Simulation summary

trigonal intermetallic HfNiAuAl (space group P-3m1, #164), (10-10) surface, 11.0 Å slab; WC; D(E) averaged from about 0.2 eV below to about 0.2 eV above E_F 0.612 states/eV per atom
orthorhombic intermetallic TaNbCo (space group Fmmm, #69), (110) surface, 6.4 Å slab; PBEsol; D(E) averaged from about 0.2 eV below to about 0.2 eV above E_F 1.133 states/eV per atom
Zr4NS, film with its surfaces parallel to the (110) planes, ~8 Å thick ({100} of the parent tetragonal lattice), outermost S replaced by Se; PBEsol; D(E) averaged from about 0.2 eV below to about 0.2 eV above E_F 0.985 states/eV per atom
PtAu4 (space group I4/m), (101) surface, 3.4 Å film; PBEsol (remark: doubtful); D(E) averaged from about 0.2 eV below to about 0.2 eV above E_F 0.453 states/eV per atom
Heusler ScPd2Sn, (110) surface, 4.6 Å slab; optB88-vdW; D(E) averaged from about 0.2 eV below to about 0.2 eV above E_F 0.638 states/eV per atom
tetragonal intermetallic W8Cr (space group I4/mmm, #139), (110) surface, 13.2 Å slab; TASK; D(E) averaged from about 0.2 eV below to about 0.2 eV above E_F 0.575 states/eV per atom
trigonal TaVN (tantalum vanadium nitride) (space group P3m1, #156), (11-20) surface, 6.0 Å slab; r²SCAN; D(E) averaged from about 0.2 eV below to about 0.2 eV above E_F 0.810 states/eV per atom
monoclinic intermetallic MgZr2 (space group C2/m, #12), (10-11) surface, 8.2 Å slab; r²SCAN; D(E) averaged from about 0.2 eV below to about 0.2 eV above E_F 1.179 states/eV per atom
MgSc4Ag (space group P4/mmm), (101) surface, 12.6 Å film; HSE06; D(E) averaged from about 0.2 eV below to about 0.2 eV above E_F 1.025 states/eV per atom
RuRhPtAl3 (space group Amm2); mBEEF; D(E) averaged from about 0.2 eV below to about 0.2 eV above E_F 0.205 states/eV per atom
GdLa2O3 (gadolinium lanthanum oxide), film with its surfaces parallel to the (10-10) planes, around 9 Å in thickness, indices relative to the ordered structure's axes, outermost La exchanged for Lu; r²SCAN; D(E) averaged from about 0.2 eV below to about 0.2 eV above E_F 0.265 states/eV per atom; spin polarisation of the electronic states near the Fermi level -19.03 %; highest spin magnetic moment among all atomic sites 6.970 μ_B
In6Sn (space group R-3), (10-10) surface, 8.1 Å film; PBEsol (remark: doubtful); D(E) averaged from about 0.2 eV below to about 0.2 eV above E_F 0.396 states/eV per atom
monoclinic intermetallic Sr5Ca2 (space group C2/m, #12), (010) surface, 8.7 Å slab; rev-vdW-DF2; D(E) averaged from about 0.2 eV below to about 0.2 eV above E_F 1.190 states/eV per atom
tetragonal intermetallic Hf5NbRh4 (space group P4/mmm, #123), (110) surface, 9.3 Å slab; r²SCAN; D(E) averaged from about 0.2 eV below to about 0.2 eV above E_F 0.730 states/eV per atom
orthorhombic intermetallic La3Zn2Sn2 (space group Immm, #71); optPBE-vdW; D(E) averaged from about 0.2 eV below to about 0.2 eV above E_F 0.860 states/eV per atom
AgAl6 (space group R-3m); r²SCAN; D(E) averaged from about 0.2 eV below to about 0.2 eV above E_F 0.332 states/eV per atom
Ti5NbRu6 (space group Immm), (001) surface, 19.5 Å film; HSE06; D(E) averaged from about 0.2 eV below to about 0.2 eV above E_F 0.383 states/eV per atom
orthorhombic intermetallic Pt4Sn (space group Imma, #74), (001) surface, 22.0 Å slab; LDA; D(E) averaged from about 0.2 eV below to about 0.2 eV above E_F 0.783 states/eV per atom
rhombohedral intermetallic LaIrAl2 (space group R3m, #160), (11-20) surface, 8.7 Å slab; PBEsol; D(E) averaged from about 0.2 eV below to about 0.2 eV above E_F 0.542 states/eV per atom
Ru5Ir6Co (space group Immm), (001) surface, 11.3 Å film; PBEsol; D(E) averaged from about 0.2 eV below to about 0.2 eV above E_F 1.272 states/eV per atom; spin polarisation of the electronic states near the Fermi level -4.20 %; highest spin magnetic moment among all atomic sites 0.601 μ_B
trigonal intermetallic CoAu2CuSn4 (space group P3m1, #156), (11-20) surface, 10.3 Å slab; r2SCAN+rVV10; D(E) averaged from about 0.2 eV below to about 0.2 eV above E_F 0.594 states/eV per atom
tetragonal intermetallic SrScPd2Al (space group I-4m2, #119), (100) surface, 6.4 Å slab; vdW-DF; D(E) averaged from about 0.2 eV below to about 0.2 eV above E_F 0.749 states/eV per atom
tetragonal intermetallic IrNiCu2 (space group P4mm, #99); HSE12s; D(E) averaged from about 0.2 eV below to about 0.2 eV above E_F 0.651 states/eV per atom; mean Fermi speed 3.945 10⁵ m/s
monoclinic MoReS3Te (space group Pm, #6), two-dimensional crystal, thickness of 2 layers; HSE06+D3(BJ) (remark: doubtful: the cells may differ in a second way, such as a distortion that only some of them made, so their differences needn't come from the stated change); D(E) averaged from about 0.2 eV below to about 0.2 eV above E_F 0.365 states/eV per atom
tetragonal MgLa2P2 (magnesium lanthanum phosphide) (space group P4/mbm, #127); PBEsol; D(E) averaged from about 0.2 eV below to about 0.2 eV above E_F 0.233 states/eV per atom; modulus of rigidity (Hill average) 46.76 GPa; polycrystalline Young's modulus (Hill) 115.6 GPa; single-crystal elastic constant C11 116.7 GPa; single-crystal elastic constant C12 36.42 GPa; single-crystal elastic constant C13 52.67 GPa
hexagonal FeAl6Ge2 (iron aluminum germanide) (space group P-62m, #189), (10-10) surface, 11.7 Å slab; HSE06; D(E) averaged from about 0.2 eV below to about 0.2 eV above E_F 0.180 states/eV per atom
monoclinic HfSnSSe3 (space group Pm, #6); r2SCAN+D3(BJ); D(E) averaged from about 0.2 eV below to about 0.2 eV above E_F 0.136 states/eV per atom
monoclinic Pt3S2Se2Te2 (space group Cm, #8), (010) surface, 7.7 Å slab; r²SCAN; D(E) averaged from about 0.2 eV below to about 0.2 eV above E_F 0.358 states/eV per atom
tetragonal intermetallic Zn2InAl2 (space group I4/mmm, #139), (100) surface, 7.9 Å slab; PBEsol (remark: doubtful); D(E) averaged from about 0.2 eV below to about 0.2 eV above E_F 0.348 states/eV per atom
tetragonal intermetallic ScTi2Co3 (space group P4/mmm, #123); r²SCAN; D(E) averaged from about 0.2 eV below to about 0.2 eV above E_F 0.393 states/eV per atom; spin polarisation of the electronic states near the Fermi level 69.19 %; highest spin magnetic moment among all atomic sites 1.333 μ_B
trigonal intermetallic AuCuSn2 (space group P-3m1, #164), (10-10) surface, 3.7 Å slab; HSEsol; D(E) averaged from about 0.2 eV below to about 0.2 eV above E_F 0.466 states/eV per atom
Pd5Au2Sb (space group I4/mmm), (100) surface, 4.1 Å film; PBEsol (remark: doubtful); D(E) averaged from about 0.2 eV below to about 0.2 eV above E_F 0.588 states/eV per atom